Computed values

r²SCAN+SOC run on La2AsTe [R-3m], -0.5% biaxial strain in the (11-20) plane finished: computed electronic band gap = 0.0 eV
Stillinger-Weber (force field) run on ZnHgTe2 [P3m1] finished: atomic volume = 31 Å^3/atom
DFT-r2SCAN run on Li3Sc3Ag3Al2Ga [Imm2], +1% isotropic strain within the (001) plane finished: atomic volume = 17 Å^3/atom
HSE12 run on In3GaSbAs3 [Amm2] finished: computed minimum direct band gap = 0.686 eV
DFT-HSE06 run on CuGa7 [Fm-3m] finished: computed electronic band gap = 0.0 eV
PET-MAD-S 1.6 (machine-learned potential) run on HfTiAu2 [P4mm], -2.25% isotropic strain within the (001) plane finished: atomic volume = 18 Å^3/atom
DFT-r2SCAN run on Ir5Pt [Cmmm], biaxially strained by +2% in the (001) plane, cell otherwise fixed (remark: without LO-TO splitting) finished: highest phonon wavenumber at q = 0 (without LO–TO splitting) = 179 cm⁻¹
DFT-PBEsol run on HfZnGa2 [C2/m] finished: atomic volume = 16 Å^3/atom